r2SCAN gives a defect pair of a C dopant on a Si site and the K interstitial in quartz (SiO2) (P3221) (charge +1, C1 symmetry, local vibrational mode: the 3rd highest of 4, in a phonon gap) (remark: may depend on the cell's size and k-points) a share of the mode's kinetic energy (on an O 1.43 Å from the defect's C, the lower in share of 2 such) of 0.04 and an angle of the motion from the c axis (for the defect's C) of 36 degrees.